Computed values

compound & symmetry & theory & energy offset between the first and second valence bands [eV] \\
\hline
C16H24Br2N4O2S2 & P-1 & r²SCAN+rVV10 & 0.28 \\
KVOF4 & P21/c & r2SCAN & 0.00 \\
triclinic C₁₂H₁₁Cl₂HgNO₃ & P1̄ & r²SCAN+rVV10 & 0.09 \\
monoclinic Cs₂CeBi₂S₆ (cesium cerium bismuth sulfide) & C2/m & r²SCAN+rVV10 & 0.40 \\
tetragonal Ba₂IBrF₂ & P4mm & r²SCAN+rVV10 & 0.00 \\
orthorhombic LiScHfO₄ (lithium scandium hafnium oxide) & Imma & r2SCAN & 0.00 \\
tetragonal NaZn₂BO₄ & I4̄2m & r2SCAN & 0.32 \\
monoclinic GaC₄N₂H₄Cl₃ & C2/c & r²SCAN+rVV10 & 0.00 \\
cubic Ag₃NbTe₄ (silver niobium telluride) & P4̄3m & r²SCAN+rVV10 & 0.00 \\
Ba2Mg12Si7 & P-3 & r2SCAN & 0.04 \\
orthorhombic Na₂Y(CO₃)F₃ & Pbca & r2SCAN & 0.00 \\
MgSiF6 & Fm-3m & r2SCAN & 0.00 \\
rhombohedral RbK₃Tl₄Br₈ (rubidium potassium thallium bromide) & R3̄m & r²SCAN+rVV10 & 0.15 \\
trigonal SrPdTeO₆ & P312 & r2SCAN & 0.11 \\
Ba4PtTi3O12 & P3m1 & r2SCAN & 0.01 \\
RbKZn2AsP & P3m1 & r²SCAN+rVV10 & 0.00 \\
monoclinic C₁₇H₁₆O & P2₁ & r²SCAN+rVV10 & 0.00 \\
Rb3Au2TlSb2 & Pm & r²SCAN+rVV10 & 1.01 \\
Ag3SnCl7 & Cm & r²SCAN+rVV10 & 0.27 \\
tetragonal ordered Cd₀.₅Zn₀.₅O & I4̄2d & r2SCAN & 0.00 \\
rhombohedral LiCuSn₂Cl₆ (lithium copper tin chloride) & R3 & r²SCAN+rVV10 & 0.00 \\
orthorhombic CuScHfS₄ (copper scandium hafnium sulfide) & Imma & r2SCAN & 0.00 \\
trigonal Fr₂SeO₃ & P3̄m1 & r²SCAN+rVV10 & 0.05 \\
CaZnF4 & Cmc21 & r2SCAN & 0.00 \\
Na2Nb2(P2O7)3 & P63/m & r2SCAN & 0.00 \\
trigonal Cs₂ZrAs₂O₆ & P3̄m1 & r2SCAN & 0.00 \\
monoclinic Cs₂Al₂O₃F₂ & C2/m & r2SCAN & 0.10 \\
hexagonal AcAgO₂ (actinium silver oxide) & P6₃/mmc & r2SCAN & 0.03 \\
tetragonal Mg₂TiO₄ (magnesium titanium oxide) & P4₁22 & r2SCAN & 0.00 \\
rhombohedral ordered Rb₀.₅K₀.₅I & R3̄m & r²SCAN+rVV10 & 0.00 \\
Sr2Bi2O5 & P21/m & r2SCAN & 0.07 \\
C5H9N3S & P-1 & r²SCAN+rVV10 & 0.02 \\